Calculated properties

[hybrid DFT (HSE06)] InSnCu2 (P-3m1), 2 + 2 superlattice: density of states within about 0.4 eV of the Fermi level = 0.299 states/eV per atom
[hybrid DFT (HSE06)] ordered YAgSi0.5Ge0.5 (#187), superlattice, 1/1 stacking: density of states within about 0.4 eV of the Fermi level = 0.247 states/eV per atom
[hybrid DFT (HSE06)] ordered YSn0.5Ge0.5 (#12), superlattice, 2/2 stacking: density of states within about 0.4 eV of the Fermi level = 0.411 states/eV per atom
[sX-LDA] platinum palladium silicide (PtPdSi) (#129): density of states within about 0.4 eV of the Fermi level = 0.161 states/eV per atom
[DFT (PBEsol)] U-Co-Sn compound UCo4Sn (#216): density of states within about 0.4 eV of the Fermi level = 1.391 states/eV per atom
[mBEEF] ordered Zr0.5Ti0.5MnCo (#44), superlattice, 1/1 stacking (remark: doubtful): density of states within about 0.4 eV of the Fermi level = 0.874 states/eV per atom, spin polarisation near the Fermi level = -6.50 %, largest spin moment on one atom = 2.328 μB
[TASK] CoSn2 (I4/mcm): density of states within about 0.4 eV of the Fermi level = 0.490 states/eV per atom
[DFT (r2SCAN)] B2 VRu (#221): density of states within about 0.4 eV of the Fermi level = 1.522 states/eV per atom
[DFT (PBEsol)] TiCo2AsP (#156), superlattice, 1/1 stacking (remark: doubtful: the average over energy may be far from the value at the Fermi level itself, and can even change the other way): density of states within about 0.4 eV of the Fermi level = 0.795 states/eV per atom
[PBEsol+D3(BJ)] La-Ag-Al compound LaAg2Al2 (#139): density of states within about 0.4 eV of the Fermi level = 0.641 states/eV per atom
[DFT (PBEsol)] Ta-Co-Mo compound TaCoMo (#115), superlattice, 2/2 stacking: density of states within about 0.4 eV of the Fermi level = 1.149 states/eV per atom
[DFT (r2SCAN)] Hf-Zn-Sn compound Hf4ZnSn (#129), superlattice, 2/2 stacking: density of states within about 0.4 eV of the Fermi level = 0.592 states/eV per atom
[DFT (r2SCAN)] Sc-Pt compound Sc3Pt2 (#164): density of states within about 0.4 eV of the Fermi level = 0.518 states/eV per atom
[DFT (r2SCAN)] PtRhCo8 (P4/m), 1 + 1 superlattice: density of states within about 0.4 eV of the Fermi level = 0.893 states/eV per atom, spin polarisation near the Fermi level = -67.89 %, largest spin moment on one atom = 1.933 μB
[DFT-LDA] ordered Na0.5Li0.5TiS2 (#10), superlattice, 1/1 stacking: density of states within about 0.4 eV of the Fermi level = 0.539 states/eV per atom
[optB86b-vdW] V-Cu-Al compound VCuAl (#129): density of states within about 0.4 eV of the Fermi level = 0.590 states/eV per atom
[v2-sregTM] TaRu2In (Fm-3m): density of states within about 0.4 eV of the Fermi level = 0.263 states/eV per atom
[DFT (r2SCAN)] Ba-Mg-Co-Pt compound Ba2Mg4CoPt (#12), superlattice, 2/2 stacking: density of states within about 0.4 eV of the Fermi level = 0.548 states/eV per atom, spin polarisation near the Fermi level = -4.53 %, largest spin moment on one atom = 1.647 μB
[mBEEF] Lu2BiO2 (I4/mmm): density of states within about 0.4 eV of the Fermi level = 0.108 states/eV per atom
[DFT (r2SCAN)] rock-salt ZnTe: density of states within about 0.4 eV of the Fermi level = 0.431 states/eV per atom
[DFT (PBEsol)] niobium tungsten boride (NbWB4) (#160), superlattice, 1/1 stacking: density of states within about 0.4 eV of the Fermi level = 0.239 states/eV per atom
[AM05] BaPt2CuAgAu (#66), superlattice, 1/1 stacking: density of states within about 0.4 eV of the Fermi level = 0.401 states/eV per atom
[mBEEF] YSiGe (#191), superlattice, 2/2 stacking: density of states within about 0.4 eV of the Fermi level = 0.481 states/eV per atom
[MVS] Ti2GaC MAX phase (#194): density of states within about 0.4 eV of the Fermi level = 0.351 states/eV per atom